Calculated properties

crystal & system & method & remark & thermochemical threshold at 0 K [eV] \\
\hline
reaction WBr5(g) + e⁻ → WBr4⁺(g) + Br(g) + 2e⁻ & - & B2GP-PLYP-D3(BJ)//ωB97X-D3(BJ) & not checked against measurements & 9.87 \\
gas-phase electron–GeH$_3$Br collision process yielding the GeH$_3$⁺ fragment ion, a neutral Br atom and 2 free electrons & - & ωB97M-V//ωB97X-D3(BJ) & not checked against measurements & 11.32 \\
reaction AlCl2(NH2)(g) + e⁻ → AlCl2⁺(g) + NH2(g) + 2e⁻ & - & r²SCAN-D4//ωB97X-D3(BJ) & not checked against measurements & 12.28 \\
gas-phase dissociative electron attachment e⁻ + NbO(OMe) → NbO⁻ + OCH3 & - & B2GP-PLYP-D3(BJ)//ωB97X-D3(BJ) & not checked against measurements; spin-contaminated & 3.24 \\
dissociative electron attachment to gas-phase CFCl$_3$ yielding F⁻ and CCl$_3$ & - & PBE0-D3(BJ)//ωB97X-D3(BJ) & not checked against measurements & 1.10 \\
gas-phase electron-impact dissociative ionization CaBr + e⁻ → Br⁺ + Ca + 2e⁻ & - & PBE0-D3(BJ)//ωB97X-D3(BJ) & not checked against measurements & 15.44 \\
reaction HC$_3$N(g) + e⁻ → H⁺(g) + NCCC⁻(g) + e⁻ & parent molecule: cyanoacetylene & B2GP-PLYP-D3(BJ)//ωB97X-D3(BJ) & not checked against measurements & 15.01 \\
the gas-phase dissociative ionization e⁻ + GaMe(NEt2) → Ga(NEt2) + CH3⁺ + 2 e⁻ & - & ωB97M-V//ωB97X-D3(BJ) & not checked against measurements & 10.79 \\
gas-phase dissociative ionization e⁻ + Ir(OMe)2 → Ir(OMe) + OCH3⁺ (rearranged) + 2 e⁻ & - & r²SCAN-D4//ωB97X-D3(BJ) & not checked against measurements; a ground state's spin is unsure & 11.05 \\
the gas-phase dissociative electron attachment e⁻ + OsF4 → OsF3 + F⁻ & - & CCSD(T)//ωB97X-D3(BJ) & not checked against measurements; a ground state's spin is unsure & 0.97 \\
Cl⁻ + Si(SiCl$_3$)Cl$_2$⁺ ion-pair channel of gas-phase Si$_2$Cl$_6$ under electron impact & - & ωB97M-V//ωB97X-D3(BJ) & not checked against measurements & 8.51 \\
the gas-phase dissociative ionization e⁻ + Hguan → (CH3)2NC(NH)NCH(CH3)2 + iPr⁺ + 2 e⁻ & parent molecule: N,N'-diisopropyl-N'',N''-dimethylguanidine & ωB97M-V//ωB97X-D3(BJ) & - & 10.57 \\
the gas-phase ion-pair formation e⁻ + WCl2Br → WClBr⁺ + Cl⁻ + e⁻ & - & r²SCAN-D4//ωB97X-D3(BJ) & not checked against measurements & 8.77 \\
the gas-phase dissociative electron attachment e⁻ + ZrCl(OMe) → ZrCl + OCH3⁻ & - & r²SCAN-D4//ωB97X-D3(BJ) & not checked against measurements; a ground state's spin is unsure & 3.60 \\
the gas-phase ion-pair formation e⁻ + InMe(acac) → In(acac)⁺ + CH3⁻ + e⁻ & acac: acetylacetonato & PBE0-D3(BJ)//ωB97X-D3(BJ) & not checked against measurements & 8.59 \\
the gas-phase ion-pair formation e⁻ + AlCl(NHtBu) → Al(NHtBu)⁺ + Cl⁻ + e⁻ & - & CCSD(T)//ωB97X-D3(BJ) & not checked against measurements & 7.67 \\
gas-phase dissociative electron attachment e⁻ + MoCp(NO) → MoCp⁻ + NO & - & B2GP-PLYP-D3(BJ)//ωB97X-D3(BJ) & not checked against measurements; a ground state's spin is unsure & 2.30 \\
gas-phase dissociative electron attachment e⁻ + tBuNH2 → CH3C(CH2)(CH3)NH2 + H⁻ & parent molecule: tert-butylamine & r²SCAN-D4//ωB97X-D3(BJ) & not checked against measurements & 3.39 \\
the gas-phase dissociative electron attachment e⁻ + BH2Me → BHMe + H⁻ & - & PBE0-D3(BJ)//ωB97X-D3(BJ) & not checked against measurements & 3.67 \\
gas-phase dissociative ionization e⁻ + Ir(Me-amd)(CO)2 → Ir(CO)2⁺ + Me-amd + 2 e⁻ & Me-amd: N,N'-dimethylacetamidinato & ωB97M-V//ωB97X-D3(BJ) & not checked against measurements; a ground state's spin is unsure & 12.66 \\
dissociative electron attachment to gas-phase BH$_2$(NH$_2$) yielding H⁻ and BH(NH$_2$) & - & r²SCAN-D4//ωB97X-D3(BJ) & not checked against measurements & 3.61 \\
the gas-phase ion-pair formation e⁻ + PH2(SH) → PH(SH)⁺ + H⁻ + e⁻ & - & PBE0-D3(BJ)//ωB97X-D3(BJ) & not checked against measurements & 10.72 \\
gas-phase dissociative ionization e⁻ + CuCp(CO) → Cu(CO)⁺ + Cp + 2 e⁻ & - & r²SCAN-D4//ωB97X-D3(BJ) & not checked against measurements & 10.96 \\
the gas-phase dissociative ionization e⁻ + HfCl(OH)2 → Hf(OH)2⁺ + Cl + 2 e⁻ & - & ωB97M-V//ωB97X-D3(BJ) & not checked against measurements & 11.70 \\